gaseous WF5(OH)⁻, doublet, anion of: pentafluoro(hydroxo)tungsten
functional: ωB97X-D3(BJ)
highest Hirshfeld spin population on one F atom: 0.06
Hirshfeld spin population on the hydroxo ligand: 0.05

gaseous MoF3(NH2)⁻, quartet, anion of: amidotrifluoromolybdenum
functional: ωB97X-D3(BJ)
highest Hirshfeld spin population on one F atom: 0.11
Hirshfeld spin population on the amido ligand: 0.06

gaseous WF5(OiPr)⁻, doublet, anion of: pentafluoro(isopropoxo)tungsten
functional: ωB97X-D3(BJ)
highest Hirshfeld spin population on one F atom: 0.05
Hirshfeld spin population on the isopropoxo ligand: 0.00

gaseous CHF2CF2CH2F⁺, doublet, cation of: 1,1,2,2,3-pentafluoropropane
functional: ωB97X-D3(BJ)
highest Hirshfeld spin population on one F atom: 0.09
Hirshfeld spin population on the CH2 group: 0.08
Hirshfeld spin population on the C atom that bears no H: 0.24
Hirshfeld spin population on the CH group: 0.31

gaseous TiF4(NH3)⁻, doublet, anion of: amminetetrafluorotitanium
functional: ωB97X-D3(BJ)
highest Hirshfeld spin population on one F atom: 0.03
Hirshfeld spin population on the ammine ligand: 0.02

gaseous TaF4(NCO)⁺, doublet, cation of: tetrafluoro(isocyanato)tantalum
functional: ωB97X-D3(BJ)
highest Hirshfeld spin population on one F atom: 0.01
Hirshfeld spin population on the isocyanato ligand: 0.96

gaseous SnF3(OH)⁻, doublet, anion of: trifluoro(hydroxo)tin
functional: ωB97X-D3(BJ)
highest Hirshfeld spin population on one F atom: 0.14
Hirshfeld spin population on the hydroxo ligand: 0.06

gaseous TaF5(NCMe)⁻, doublet, anion of: (acetonitrile)pentafluorotantalum
functional: ωB97X-D3(BJ)
highest Hirshfeld spin population on one F atom: 0.02
Hirshfeld spin population on the acetonitrile ligand: 0.83

gaseous TiF4(OMe2)⁻, doublet, anion of: (dimethyl ether)tetrafluorotitanium
functional: ωB97X-D3(BJ)
highest Hirshfeld spin population on one F atom: 0.03
Hirshfeld spin population on the dimethyl ether ligand: 0.01

gaseous TiCpF3⁺, doublet, cation of: (cyclopentadienyl)trifluorotitanium
functional: ωB97X-D3(BJ)
highest Hirshfeld spin population on one F atom: 0.03

gaseous WF5(SMe)⁻, doublet, anion of: pentafluoro(methanethiolato)tungsten
functional: ωB97X-D3(BJ)
highest Hirshfeld spin population on one F atom: 0.05
Hirshfeld spin population on the methanethiolato ligand: 0.04

gaseous TiF4(PMe3)⁻, doublet, anion of: tetrafluoro(trimethylphosphine)titanium
functional: ωB97X-D3(BJ)
highest Hirshfeld spin population on one F atom: 0.04
Hirshfeld spin population on the trimethylphosphine ligand: 0.02

gaseous SF5Br⁻, doublet, anion of: bromopentafluorosulfur
functional: ωB97X-D3(BJ)
highest Hirshfeld spin population on one F atom: 0.07
Hirshfeld spin population on the Br atom: 0.49

gaseous SnF4(C2H4)⁻, doublet, anion of: (ethylene)tetrafluorotin
functional: ωB97X-D3(BJ)
highest Hirshfeld spin population on one F atom: 0.02
Hirshfeld spin population on the ethylene ligand: 0.85

gaseous C5F10O⁻, doublet, anion of: perfluoro(3-methyl-2-butanone)
functional: ωB97X-D3(BJ)
highest Hirshfeld spin population on one F atom: 0.03
lowest Hirshfeld spin population on one C atom: 0.03
highest Hirshfeld spin population on one C atom: 0.35
Hirshfeld spin population on the O atom: 0.41

gaseous C2F3Cl⁺, doublet, cation of: chlorotrifluoroethylene
functional: ωB97X-D3(BJ)
highest Hirshfeld spin population on one F atom: 0.09
lowest Hirshfeld spin population on one C atom: 0.28
highest Hirshfeld spin population on one C atom: 0.29
Hirshfeld spin population on the Cl atom: 0.18

gaseous TaF4Cl⁻, doublet, anion of: chlorotetrafluorotantalum
functional: ωB97X-D3(BJ)
highest Hirshfeld spin population on one F atom: 0.06
Hirshfeld spin population on the Cl atom: 0.07

gaseous TaF5(thf)⁻, doublet, anion of: pentafluoro(tetrahydrofuran)tantalum
functional: ωB97X-D3(BJ)
highest Hirshfeld spin population on one F atom: 0.06
Hirshfeld spin population on the tetrahydrofuran ligand: 0.04

gaseous MoF5(NHMe)⁻, doublet, anion of: pentafluoro(methylamido)molybdenum
functional: ωB97X-D3(BJ)
highest Hirshfeld spin population on one F atom: 0.06
Hirshfeld spin population on the methylamido ligand: 0.00

gaseous WF5(NEt2)⁻, doublet, anion of: (diethylamido)pentafluorotungsten
functional: ωB97X-D3(BJ)
highest Hirshfeld spin population on one F atom: 0.05
Hirshfeld spin population on the diethylamido ligand: 0.03

gaseous NbF4Cl⁺, doublet, cation of: chlorotetrafluoroniobium
functional: ωB97X-D3(BJ)
highest Hirshfeld spin population on one F atom: 0.01
Hirshfeld spin population on the Cl atom: 0.97

gaseous WF5(NHMe)⁻, doublet, anion of: pentafluoro(methylamido)tungsten
functional: ωB97X-D3(BJ)
highest Hirshfeld spin population on one F atom: 0.06
Hirshfeld spin population on the methylamido ligand: 0.04

gaseous AsF2Br⁻, doublet, anion of: bromodifluoroarsine
functional: ωB97X-D3(BJ)
highest Hirshfeld spin population on one F atom: 0.07
Hirshfeld spin population on the Br atom: 0.04